| Crystal | System | Method | Remark | log10 reaction rate (s⁻¹ per free site, from the gas, 1 Torr, 200 °C) | log10 reaction rate (s⁻¹ per free site, from the gas, 1 Torr, 300 °C) | log10 reaction rate (s⁻¹ per free site, from the gas, 1 Torr, 400 °C) | log10 of the first-order rate constant in s⁻¹ for barrier crossing from the adsorbed state at 100 °C | log10 of the first-order rate constant in s⁻¹ for barrier crossing from the adsorbed state at 200 °C | log10 of the first-order rate constant in s⁻¹ for barrier crossing from the adsorbed state at 300 °C |
|---|---|---|---|---|---|---|---|---|---|
| α-cristobalite SiO2(101) surface with 4.9 single silanol groups/nm² | reaction O-SiCl3* + N2H4 → O-SiCl2(NHNH2)* + HCl (co-reactant's ligand exchange; following O-H* + SiCl4 → O-SiCl3* + HCl; the grafted Si is bonded to one O of the surface), simulation cell of area 1.63 nm² | transition-state theory on RPBE//r2SCAN+rVV10 | r2SCAN+rVV10 missed its lab check on barriers; a lower path may exist | -2.0 | -1.5 | -1.2 | 3.6 | 5.4 | 6.5 |